Simulation summary

| compound | symmetry | system | functional | remark | computed photon energy of the first bright exciton (counted from G0W0's gap) [eV] |
|---|---|---|---|---|---|
| sodium hexatitanate | C2/m, #12 | - | the Bethe-Salpeter equation (on r2SCAN's bands, from G0W0's gap) | - | 4.01 |
| NdBiAl2O6 | R3, #146 | gap: G0W0 | the Bethe-Salpeter equation (on r2SCAN's bands, from G0W0's gap) | 4f levels left out | 4.61 |
| Rb2AlH2F3 | Cmmm, #65 | gap: G0W0 | the Bethe-Salpeter equation (on r2SCAN's bands, from G0W0's gap) | - | 6.54 |
| CaHf(AsO4)2 | C2/m | - | the Bethe-Salpeter equation (on r2SCAN's bands, from G0W0's gap) | - | 5.85 |
| LiSi2N3 | Cmc21, #36 | - | the Bethe-Salpeter equation (on r2SCAN's bands, from G0W0's gap) | - | 7.15 |
| Sr2Si5N8 | Pmn21, #31 | - | the Bethe-Salpeter equation (on r2SCAN's bands, from G0W0's gap) | - | 5.09 |
| yttrium scandate | Pnma, #62 | gap: G0W0 | the Bethe-Salpeter equation (on r2SCAN's bands, from G0W0's gap) | - | 6.40 |
| SmMg2H7 | P41212, #92 | - | the Bethe-Salpeter equation (on r2SCAN's bands, from G0W0's gap) | 4f levels left out | 4.11 |